Calculated properties

compound; system; method; remark; ΔH of reaction at 298 K [kJ mol⁻¹]
gas-phase protolysis Cu(dmap)2 + HCOOH → Cu(HCOO)(dmap) + Hdmap; Hdmap: 1-dimethylamino-2-propanol, dmap: 1-dimethylamino-2-propoxide; r2SCAN-D4//ωB97X-D3(BJ); the same calculation in ωB97M-V missed its lab check on transition metals' reaction enthalpies; 10.6